Calculated properties

| Formula | Space group | Method | Remark | Density of states within about 0.4 eV of the Fermi level [states/eV per atom] |
|---|---|---|---|---|
| β-Nb2N | P-31m | PBEsol | - | 0.416 |
| L10 CuNi | P4/mmm | PBEsol | doubtful | 1.122 |